| compound | space group | functional | result |
|---|---|---|---|
| HgTl2Se4 | I-4 | HSE06 | theoretical bandgap 0.6 eV |
| CdMgTe2 | R3m | r²SCAN with spin-orbit coupling | r²SCAN-calculated overall uniaxial share of spin polarisation at the conduction band edge 50 %; valley splitting energy at the top of the valence band with the r2SCAN meta-GGA 0.000 meV |
| PdI2Br | Fddd | r²SCAN+rVV10 | net magnetization 0.0 μB per atom |
| PdMg2Sr | Cmcm | r2SCAN | bulk modulus 38 GPa |